Simulation summary

At the DFT (PBEsol) level, CaNi2PtAl2 (Cmmm) shows a polycrystalline longitudinal sound velocity of 5.595 km s⁻¹, an isotropic aggregate VS of 3.222 km s⁻¹ and a Debye temperature from elastic constants of 427.3 K. At the PET-OMAD-S (machine-learned potential) level, Ca₆Mg₂N (#225) shows a polycrystalline longitudinal sound velocity of 4.791 km s⁻¹, an isotropic aggregate VS of 2.688 km s⁻¹ and a Debye temperature from elastic constants of 287.9 K. At the PET-OMAD-S+D3(BJ) (machine-learned potential) level, LiPbRhTi (#216) shows a polycrystalline longitudinal sound velocity of 4.505 km s⁻¹, an isotropic aggregate VS of 2.154 km s⁻¹ and a Debye temperature from elastic constants of 291.6 K. At the DFT (PBEsol) level, Ru4Al3Sn (Im-3m) shows a polycrystalline longitudinal sound velocity of 6.410 km s⁻¹, an isotropic aggregate VS of 3.539 km s⁻¹ and a Debye temperature from elastic constants of 487.4 K. According to PET-OMAD-S (machine-learned potential), LaRhTe (#216) has a polycrystalline longitudinal sound velocity of 4.297 km s⁻¹, an isotropic aggregate VS of 2.191 km s⁻¹ and a Debye temperature from elastic constants of 250.8 K. According to MACE-MPA-0 (machine-learned potential), PtSn₈Zn₃ (#221) has a polycrystalline longitudinal sound velocity of 3.043 km s⁻¹, an isotropic aggregate VS of 1.089 km s⁻¹ and a Debye temperature from elastic constants of 125.8 K. According to MACE-MPA-0 (machine-learned potential), Ag₃HfNaS₄ (#215) has a polycrystalline longitudinal sound velocity of 3.354 km s⁻¹, an isotropic aggregate VS of 1.797 km s⁻¹ and a Debye temperature from elastic constants of 201.6 K. According to HISS, ordered Ga₀.₂₅Al₀.₇₅P₀.₇₅Sb₀.₂₅ (#38) has a polycrystalline longitudinal sound velocity of 6.605 km s⁻¹, an isotropic aggregate VS of 3.813 km s⁻¹ and a Debye temperature from elastic constants of 448.1 K. At the DFT (PBEsol) level, FrHgLiSeTe (#20) shows a polycrystalline longitudinal sound velocity of 2.333 km s⁻¹, an isotropic aggregate VS of 1.285 km s⁻¹ and a Debye temperature from elastic constants of 135.9 K. At the PET-OMat-S (machine-learned potential) level, Cu₄HfRu (#216) shows a polycrystalline longitudinal sound velocity of 4.836 km s⁻¹, an isotropic aggregate VS of 2.418 km s⁻¹ and a Debye temperature from elastic constants of 340.0 K. At the SevenNet-0 (machine-learned potential) level, IrCu3 (Pm-3m) shows a polycrystalline longitudinal sound velocity of 4.644 km s⁻¹, an isotropic aggregate VS of 2.213 km s⁻¹ and a Debye temperature from elastic constants of 318.9 K. According to HSE06 hybrid DFT, Ge₂Mo₂SiTi₃W (#38) has a polycrystalline longitudinal sound velocity of 6.117 km s⁻¹, an isotropic aggregate VS of 3.232 km s⁻¹ and a Debye temperature from elastic constants of 433.7 K. At the SevenNet-l3i5 (machine-learned potential) level, NiRhScY (#216) shows a polycrystalline longitudinal sound velocity of 4.592 km s⁻¹, an isotropic aggregate VS of 1.818 km s⁻¹ and a Debye temperature from elastic constants of 232.5 K. According to DFT (PBEsol), Mo₄TaTi (#65) has a polycrystalline longitudinal sound velocity of 5.922 km s⁻¹, an isotropic aggregate VS of 3.157 km s⁻¹ and a Debye temperature from elastic constants of 419.7 K. According to DFT (PBEsol), AlIn₂Pd₉ (#71) has a polycrystalline longitudinal sound velocity of 4.707 km s⁻¹, an isotropic aggregate VS of 2.136 km s⁻¹ and a Debye temperature from elastic constants of 289.4 K. According to DFT (PBEsol), Ir₅Mo₂Pd (#38) has a polycrystalline longitudinal sound velocity of 5.620 km s⁻¹, an isotropic aggregate VS of 3.069 km s⁻¹ and a Debye temperature from elastic constants of 420.2 K.